compound; space group; system; theory; remark; result
CoSi₂; No. 225; freestanding 1.23-nm-thick (111)-oriented thin film, 12 atomic layers, both faces Si-terminated and cut 0.77 Å above the next Co layer, with 8.2 N atoms/nm² adsorbed in an ordered layer on the top face; r²SCAN; "this method missed its lab check on elements' work functions; the adsorbed layer is unstable against desorbing as molecules"; work function Φ averaged over both faces 5.39 eV
Co; No. 194; freestanding 0.74-nm-thick (112̄0)-oriented thin film, 6 atomic layers; RPBE on rescaled PBEsol geometries; this method missed its lab check on elements' work functions; work function Φ 4.17 eV
initially bare TiN(100), after adsorbing 1.4 H per nm²; -; 0.71 nm² cell; rev-vdW-DF2//r²SCAN+rVV10; -; "Φ 3.96 eV; change in work function from the unmodified surface 0.77 eV"
Al-terminated Al₃Ti(110) with an adlayer of CN; -; 1.4 nm² cell; rev-vdW-DF2; -; "work function at a coverage of 0.7 per nm² 4.34 eV; adsorbate Bader charge, averaged over the adlayer, at 0.7 adsorbates/nm² -2.92 e"
1,3-cyclohexadiene adsorbed on Ir(211); -; 1.09 nm² cell, chd: 1,3-cyclohexadiene; rev-vdW-DF2; -; "work function at a coverage of 0.9 per nm² 4.59 eV; adsorbate Bader charge, averaged over the adlayer, at 0.9 adsorbates/nm² -0.03 e; work function at a coverage of 1.8 per nm² 4.07 eV; adsorbate Bader charge, averaged over the adlayer, at 1.8 adsorbates/nm² -0.10 e; work function at a coverage of 2.7 per nm² 3.77 eV; adsorbate Bader charge, averaged over the adlayer, at 2.7 adsorbates/nm² -0.16 e"
one Cd atom on free-standing monolayer 1H-TaS2 with two S vacancies, one in each face and as close as they can be; -; where it lands, in a periodic sheet of 46 atoms; rev-vdW-DF2; -; E_vac − E_F on the atom's side 5.54 eV
single Pt adatom on suspended graphene with a six-atom vacancy formed by removing one hexagonal ring; -; where it lands, in a periodic sheet of 66 atoms; r²SCAN+rVV10; -; E_vac − E_F on the atom's side 4.99 eV
initially clean Cu(100) after adsorption of 7.9 O atoms per nm²; -; 1.01 nm² cell; rev-vdW-DF2//r²SCAN+rVV10; r2SCAN+rVV10 missed its lab check on level shifts; "Φ 5.48 eV; change in work function from the unmodified surface 0.72 eV"
initially clean Al(111) after adsorption of 4.8 O atoms per nm²; -; 0.83 nm² cell; r²SCAN+rVV10; this method missed its lab check on level shifts; "Φ 4.17 eV; change in work function from the unmodified surface -0.02 eV"
Ru(101̄5) with an adlayer of Si atoms; -; 1.35 nm² cell; rev-vdW-DF2; at best metastable in rev-vdW-DF2; "work function at a coverage of 23.6 per nm² 4.67 eV; adsorbate Bader charge, averaged over the adlayer, at 23.6 adsorbates/nm² 0.24 e"
an adlayer of CH3O on Al-terminated Al3Ta(110); -; 1.4 nm² cell; rev-vdW-DF2; "the surface itself rearranges; lies above a mixture of thinner and denser layers in rev-vdW-DF2"; "work function at a coverage of 12.2 per nm² 2.45 eV; adsorbate Bader charge, averaged over the adlayer, at 12.2 adsorbates/nm² -0.90 e"
Rh; No. 225; freestanding 1.1-nm-thick (111)-oriented thin film, 5 atomic layers, with 8 N atoms/nm² adsorbed in an ordered layer on the top face; r²SCAN; "this method missed its lab check on elements' work functions; magnetic here, unlike the bulk, perhaps spuriously; the adsorbed layer is unstable against desorbing as molecules"; work function Φ averaged over both faces 5.60 eV
coherent epitaxial Os film on Al(110); -; 1 monolayer; r²SCAN+rVV10; "the first layer mixes with or tears the substrate; includes a change of the substrate itself"; "WF 4.49 eV; shortest interfacial bond length to substrate Al 2.49 Å; Bader charge per atom in the first layer -3.01 e; magnitude of the Hirshfeld spin population N↑ − N↓ per atom in the top layer 0.00 μB; first moment of the top layer's d-projected DOS relative to E_F -1.39 eV"
N-covered NbSi₂(101̄2) surface with Si termination (atomic N adlayer); -; 1.53 nm² cell; rev-vdW-DF2; -; "work function at a coverage of 0.7 per nm² 4.94 eV; adsorbate Bader charge, averaged over the adlayer, at 0.7 adsorbates/nm² -1.66 e"
Cl adatom overlayer on Al/Sc-terminated Al₃Sc(111); -; 1.16 nm² cell; rev-vdW-DF2; -; "work function at a coverage of 0.9 per nm² 4.53 eV; adsorbate Bader charge, averaged over the adlayer, at 0.9 adsorbates/nm² -0.81 e; work function at a coverage of 3.4 per nm² 4.78 eV; adsorbate Bader charge, averaged over the adlayer, at 3.4 adsorbates/nm² -0.81 e; work function at a coverage of 5.2 per nm² 4.97 eV; adsorbate Bader charge, averaged over the adlayer, at 5.2 adsorbates/nm² -0.79 e"
one Mg atom on free-standing graphene with a divacancy whose 4 rim atoms are replaced by N; -; where it lands, in a periodic sheet of 70 atoms; r²SCAN+rVV10; -; E_vac − E_F on the atom's side 4.08 eV
overlayer of Cl atoms on ε-TaN(101̄1) (N termination); -; 1.12 nm² cell; rev-vdW-DF2; the surface itself rearranges; "work function at a coverage of 10.7 per nm² 5.68 eV; adsorbate Bader charge, averaged over the adlayer, at 10.7 adsorbates/nm² -0.53 e; work function at a coverage of 12.5 per nm² 5.79 eV; adsorbate Bader charge, averaged over the adlayer, at 12.5 adsorbates/nm² -0.54 e"
an adlayer of atomic Ti on Al-terminated γ-TiAl(110); -; 1.37 nm² cell; rev-vdW-DF2; -; "work function at a coverage of 0.7 per nm² 4.01 eV; adsorbate Bader charge, averaged over the adlayer, at 0.7 adsorbates/nm² 0.50 e; work function at a coverage of 17.5 per nm² 3.51 eV; work function at a coverage of 19.0 per nm² 3.67 eV; adsorbate Bader charge, averaged over the adlayer, at 19.0 adsorbates/nm² 0.16 e"
initially clean Ni(100) after adsorption of 8.3 H atoms per nm²; -; 0.96 nm² cell; rev-vdW-DF2//r²SCAN+rVV10; "its electronic state is in doubt; r2SCAN+rVV10 missed its lab check on level shifts"; "Φ 5.27 eV; change in work function from the unmodified surface 0.08 eV"
an adlayer of CH on Si-terminated PtSi(011) (axes b < a < c); -; 1.58 nm² cell; rev-vdW-DF2; -; "work function at a coverage of 0.6 per nm² 4.95 eV; adsorbate Bader charge, averaged over the adlayer, at 0.6 adsorbates/nm² -1.39 e"
Mo; No. 229; freestanding [111]-oriented nanowire, 0.94 nm in diameter,, 12 atoms per repeat; PBEsol on rescaled r²SCAN geometries; this method missed its lab check on elements' work functions; work function Φ 4.30 eV
I-covered NiAl(100) surface with Al termination (atomic I adlayer); -; 1.0 nm² cell; rev-vdW-DF2; -; "work function at a coverage of 4.0 per nm² 4.34 eV; adsorbate Bader charge, averaged over the adlayer, at 4.0 adsorbates/nm² -0.72 e; work function at a coverage of 5.0 per nm² 4.34 eV; adsorbate Bader charge, averaged over the adlayer, at 5.0 adsorbates/nm² -0.70 e; work function at a coverage of 6.0 per nm² 4.49 eV; adsorbate Bader charge, averaged over the adlayer, at 6.0 adsorbates/nm² -0.68 e"
Nb; No. 229; freestanding 3.05-nm-thick (110)-oriented thin film, 13 atomic layers; PBEsol on rescaled r²SCAN geometries; this method missed its lab check on elements' work functions; work function Φ 4.61 eV
CHC(ads) on tetragonal MoSi₂(112), Si termination; -; 1.24 nm² cell; rev-vdW-DF2; the surface itself rearranges; "work function at a coverage of 9.7 per nm² 3.77 eV; adsorbate Bader charge, averaged over the adlayer, at 9.7 adsorbates/nm² -2.28 e; work function at a coverage of 12.1 per nm² 3.55 eV; adsorbate Bader charge, averaged over the adlayer, at 12.1 adsorbates/nm² -1.72 e"